{"compound": "MgZnSe₂", "space_group": "R3m, no. 160", "system": "under uniaxial strain of +1.5% in the [112̄0] direction, other dimensions fixed", "method": "HSE06@PBE", "computed smallest valence-to-conduction band gap at the same k-point [eV]": 2.538}
{"compound": "Hf₂WTiO₈", "space_group": "C2/m, no. 12", "method": "PET-MAD-S 1.6 (machine-learned potential)", "lowest Γ-point phonon frequency excluding acoustic modes (imaginary reported as negative) [cm^-1]": -235.6}
{"compound": "InGaAlP₃", "space_group": "Imm2, no. 44", "method": "GFN1-xTB (tight binding)", "remark": "without LO-TO splitting", "ω_max(Γ) [cm^-1]": 380}
{"compound": "NaLiMn2S4", "space_group": "Pmm2", "system": "+0.5% biaxial strain in the (001) plane", "method": "vdW-DF2", "remark": "not the ground state", "DOS within ~0.2 eV of E_F [states/eV per atom]": 0.416, "spin polarization around the Fermi energy [%]": 79.68, "largest local spin magnetic moment μ_spin [μB]": 3.856}